Simulation summary

Task: estimate the HSE06 result for Gd7CoSc8O16 (space group R-3m, rhombohedral).
Answer: mean atomic volume 17.0 Å3/atom

Task: estimate the G₀W₀@r2SCAN result for Y2O2(O2) (space group C2/m, monoclinic).
Answer: computed direct–fundamental quasiparticle gap difference (G₀W₀, electron–hole interaction neglected) 0.18 eV

Q: What does HSE06 give for Li2HgSiSe4 (space group Pmn21, orthorhombic)?
A: The computed min. direct gap is 2.45 eV and the computed Eg^SOC is 2.34 eV.

Task: estimate the r2SCAN+rVV10 result for the (11-3) surface plane of La3Nd2Sn4 (space group P21/c, monoclinic) (remark: perhaps lowered by a distortion).
Answer: E_surf 1.03 J/m^2

Q: What does r2SCAN give for the (111) surface plane of face-centered cubic Li (slab: large)?
A: The meta-GGA (r2SCAN) adsorption energy for *H is -0.545 eV.

Task: estimate the r2SCAN result for the (101) surface plane of Sc3CoGe2 (space group Pnma, orthorhombic).
Answer: vacuum work function 3.18 eV

Task: estimate the r2SCAN result for ScTl3 (space group Pm-3m, cubic).
Answer: computed band-gap energy 0.00 eV

Task: estimate the r2SCAN result for the (101) surface plane of CuGe2As3 (space group Cc, monoclinic) (remark: on the second side of (101), next to As and Ge).
Answer: dissociative chemisorption energy of H2 with fragments on neighbouring sites at the r²SCAN level -0.97 eV

Q: What does r2SCAN+rVV10 give for La6Rh3Pd (space group P21/m, monoclinic)?
A: The crystal density is 7.27 g cm⁻³, the energy above the lowest-energy combination of other phases is 45 meV atom⁻¹, the cohesive energy Ec is 5.37 eV per atom and the DOS at the Fermi level is 0.75 per eV per atom.

Task: estimate the r2SCAN result for the (10-12) surface plane of Y2Pt3Cu (space group P63/mmc, hexagonal).
Answer: E_surf 1.49 J/m^2

Task: estimate the r2SCAN result for the (11-26) surface plane of LuFe2Co (space group R-3m, rhombohedral).
Answer: vacuum work function 3.70 eV

Task: estimate the r2SCAN result for Ti3Co2Ga3 (space group P4/mmm, tetragonal).
Answer: shear modulus 62 GPa and elastic modulus 162 GPa